The (112̄0) face of AgBa₂Cu (No. 160) (6.9 Å film) was studied in DFT (r2SCAN), where its workfunction equals 2.6 eV. Within DFT-PBEsol, a neutral Cu vacancy in a sheet of CuI (36-atom cell) (remark: doubtful) is found to have a workfunction of 4.8 eV.